Task: estimate the r2SCAN+rVV10 result for Zn25Fe2Se27 (R3m, rhombohedral) (dopants far apart).
Answer: total magnetic moment per cell 8 Bohr magnetons and largest on-site spin moment 3.444 Bohr magnetons

Q: What does PBEsol+D3(BJ) give for a neutral nitrogen interstitial in NaBa4B3N6 (Im-3m, cubic) (28 atoms/cell)?
A: The total magnetic moment per cell is 1 Bohr magnetons and the largest on-site spin moment is 0.294 Bohr magnetons.

Task: estimate the GGA-PBEsol result for a neutral Ca vacancy (site 2 of 2) in CaF2 (P-62m) (27-atom cell).
Answer: total magnetic moment per cell 2 Bohr magnetons and largest on-site spin moment 0.239 Bohr magnetons

Q: What does GGA-PBEsol give for a silicon substitutional on bismuth in sodium bismuth titanate (P4mm, tetragonal) (substitution level 1/4) (remark: doubtful: the cell isn't fully relaxed)?
A: The total magnetic moment per cell is 0.108 Bohr magnetons and the largest on-site spin moment is 0.011 Bohr magnetons.

Task: estimate the MS0 result for Hf substituting for Ba (site 2 of 3) in Ba4Ta2O9 (P63/m) (1 in 8) (remark: doubtful).
Answer: total magnetic moment per cell 0.500 Bohr magnetons and largest on-site spin moment 0.112 Bohr magnetons

Task: estimate the LDA result for a neutral Mn interstitial in Mn2Cl2BrI (Cm) (24-atom cell) (remark: doubtful: the moment doesn't fit the electron count, so bands are partly filled on this k-mesh).
Answer: total magnetic moment per cell 4.24 Bohr magnetons and largest on-site spin moment 4.138 Bohr magnetons

Task: estimate the GGA-PBEsol result for a molybdenum substitutional on vanadium in Ta2VO6 (P4_2/mnm, tetragonal) (substitution level 1/4) (remark: not the ground state; doubtful: the moment doesn't fit the electron count, so bands are partly filled on this k-mesh).
Answer: total magnetic moment per cell 6.333 Bohr magnetons and largest on-site spin moment 1.906 Bohr magnetons

Task: estimate the PBEsol+U result for a neutral Zn interstitial in Cd2Zn4S3Se3 (P3m1) (48-atom cell) (remark: doubtful).
Answer: total magnetic moment per cell 0.222 Bohr magnetons and largest on-site spin moment 0.054 Bohr magnetons

Q: What does GGA-PBEsol give for a neutral oxygen interstitial in TlGeVCl6 (P312, trigonal) (27 atoms/cell)?
A: The total magnetic moment per cell is 4 Bohr magnetons and the largest on-site spin moment is 1.296 Bohr magnetons.

Task: estimate the r²SCAN result for an indium substitutional on germanium in Mg3ZnGe2O8 (R-3m, rhombohedral) (substitution level 1/4).
Answer: total magnetic moment per cell 0.999 Bohr magnetons and largest on-site spin moment 0.191 Bohr magnetons

Task: estimate the r²SCAN result for a bismuth substitutional on magnesium (next to 2 S and 2 Te) in Mg3Zn3S2Te4 (P1, triclinic) (substitution level 1/9).
Answer: total magnetic moment per cell 1 Bohr magnetons and largest on-site spin moment 0.307 Bohr magnetons

Task: estimate the GGA-PBEsol result for a neutral sulfur-on-tungsten antisite in WSnS4 (P-3m1, trigonal) (48 atoms/cell).
Answer: total magnetic moment per cell 0.000 Bohr magnetons and largest on-site spin moment 0.000 Bohr magnetons

Q: What does r2SCAN+D3(BJ)-ATM give for a phosphorus substitutional on sulfur in CaCu2GeS4 (I-42m, tetragonal) (substitution level 1/16)?
A: The total magnetic moment per cell is 1 Bohr magnetons and the largest on-site spin moment is 0.168 Bohr magnetons.

Task: estimate the PBEsol+SOC result for a lead substitutional on iron in iron(III) fluoride (I4_1/amd, tetragonal) (substitution level 1/8) (remark: doubtful: the moment doesn't fit the electron count, so bands are partly filled on this k-mesh).
Answer: total magnetic moment per cell 4.123 Bohr magnetons, largest on-site spin moment 4.075 Bohr magnetons and largest magnitude of the atomic orbital moment μL 0.018 Bohr magnetons

Task: estimate the rVV10 result for a phosphorus substitutional on sulfur (next to 1 Zn) in Zn2In2S5 (R3m, rhombohedral) (substitution level 1/20) (remark: doubtful: the moment doesn't fit the electron count, so bands are partly filled on this k-mesh).
Answer: total magnetic moment per cell 0.558 Bohr magnetons and largest on-site spin moment 0.139 Bohr magnetons

Q: What does r²SCAN give for a neutral fluorine-site vacancy in LiBaAlF6 (P312, trigonal) (27 atoms/cell)?
A: The total magnetic moment per cell is 1 Bohr magnetons and the largest on-site spin moment is 0.088 Bohr magnetons.

Q: What does r2SCAN+D3(BJ)-ATM give for a sodium substitutional on cadmium in cadmium silicon phosphide (I-42d, tetragonal) (substitution level 1/8)?
A: The total magnetic moment per cell is 0.952 Bohr magnetons and the largest on-site spin moment is 0.105 Bohr magnetons.

Task: estimate the GGA-PBEsol result for a copper substitutional on cadmium in Ag2CdSiSSe3 (Cm, monoclinic) (substitution level 1/4) (remark: doubtful).
Answer: total magnetic moment per cell 0.432 Bohr magnetons and largest on-site spin moment 0.098 Bohr magnetons

Task: estimate the WC result for a neutral sodium-site vacancy (site 2 of 2) in Na4AgI5 (R-3m, rhombohedral) (30 atoms/cell) (remark: doubtful: the moment doesn't fit the electron count, so bands are partly filled on this k-mesh).
Answer: total magnetic moment per cell 0.769 Bohr magnetons and largest on-site spin moment 0.112 Bohr magnetons

Task: estimate the PBEsol+SOC result for a vanadium substitutional on silicon in Cs2CoSiO4 (Cmc2_1, orthorhombic) (substitution level 1/4).
Answer: total magnetic moment per cell 10.99 Bohr magnetons, largest on-site spin moment 2.437 Bohr magnetons and largest magnitude of the atomic orbital moment μL 0.197 Bohr magnetons

Q: What does vdW-DF-C09 give for a chlorine substitutional on fluorine in SrCuF4 (I4/mcm, tetragonal) (substitution level 1/16)?
A: The total magnetic moment per cell is 4 Bohr magnetons and the largest on-site spin moment is 0.691 Bohr magnetons.

Q: What does LDA give for a neutral Na vacancy (site 2 of 2) in Na2NiSnO4 (P2/m) (32-atom cell)?
A: The total magnetic moment per cell is 7 Bohr magnetons and the largest on-site spin moment is 1.437 Bohr magnetons.

Task: estimate the mBEEF result for Ga substituting for Si (site 2 of 5) in GeSi5 (P-6m2) (1 in 40) (remark: doubtful: the moment doesn't fit the electron count, so bands are partly filled on this k-mesh).
Answer: total magnetic moment per cell 0.556 Bohr magnetons and largest on-site spin moment 0.065 Bohr magnetons

Task: estimate the r2SCAN+D4 result for a neutral rubidium-site vacancy (next to 1 Au and 5 I) in Rb3AuI2 (I4/mmm, tetragonal) (30 atoms/cell).
Answer: total magnetic moment per cell 1 Bohr magnetons and largest on-site spin moment 0.313 Bohr magnetons